Bi1 La4 P1 Sb2 (#10) by r2SCAN+rVV10 -> La 5d PDOS at E$_F$ (states/eV/La atom) 0.057, La 4f PDOS at E$_F$ (states/eV/La atom) 0.016, Bi 6s PDOS at E$_F$ (states/eV/Bi atom) 0.00, Bi 6p PDOS at E$_F$ (states/eV/Bi atom) 0.068, Sb 5s PDOS at E$_F$ (states/eV/Sb atom) 0.00, Sb 5p PDOS at E$_F$ (states/eV/Sb atom) 0.066
Al3 Ir2 Ni1 Sc3 (#189) by r²SCAN -> Sc 3d PDOS at E$_F$ (states/eV/Sc atom) 0.69, Ni 3d PDOS at E$_F$ (states/eV/Ni atom) 0.36, Ir 5d PDOS at E$_F$ (states/eV/Ir atom) 0.37, Al 3p PDOS at E$_F$ (states/eV/Al atom) 0.44
Au1 Ge2 La1 Mg1 (#119) by r²SCAN -> La 5d PDOS at E$_F$ (states/eV/La atom) 0.96, La 4f PDOS at E$_F$ (states/eV/La atom) 0.19, Au 5d PDOS at E$_F$ (states/eV/Au atom) 0.15, Ge 4s PDOS at E$_F$ (states/eV/Ge atom) 0.10, Ge 4p PDOS at E$_F$ (states/eV/Ge atom) 0.37
BaNi2Ge2 (C2/m) by r²SCAN -> Ba 5d PDOS at E$_F$ (states/eV/Ba atom) 0.24, Ni 3d PDOS at E$_F$ (states/eV/Ni atom) 0.43, Ge 4s PDOS at E$_F$ (states/eV/Ge atom) 0.037, Ge 4p PDOS at E$_F$ (states/eV/Ge atom) 0.28
Hf3PdAu2Al3 (P-62m) by r²SCAN -> Hf 5d PDOS at E$_F$ (states/eV/Hf atom) 0.47, Pd 4d PDOS at E$_F$ (states/eV/Pd atom) 0.095, Au 5d PDOS at E$_F$ (states/eV/Au atom) 0.075, Al 3p PDOS at E$_F$ (states/eV/Al atom) 0.19
Co1 Rh6 V2 (#69) by r²SCAN -> V 3d PDOS at E$_F$ (states/eV/V atom) 0.55, Co 3d PDOS at E$_F$ (states/eV/Co atom) 0.64, Rh 4d PDOS at E$_F$ (states/eV/Rh atom) 0.65
Ca8 Rh2 Zn1 (#8) by r²SCAN -> Ca 3d PDOS at E$_F$ (states/eV/Ca atom) 0.43, Rh 4d PDOS at E$_F$ (states/eV/Rh atom) 0.19, Zn 3d PDOS at E$_F$ (states/eV/Zn atom) 0.004
Ba2 Pa1 Pd1 S5 (#36) by r2SCAN+rVV10 -> Ba 5d PDOS at E$_F$ (states/eV/Ba atom) 0.044, Pd 4d PDOS at E$_F$ (states/eV/Pd atom) 0.76, Pa 6d PDOS at E$_F$ (states/eV/Pa atom) 0.11, Pa 5f PDOS at E$_F$ (states/eV/Pa atom) 0.26, S 3p PDOS at E$_F$ (states/eV/S atom) 0.20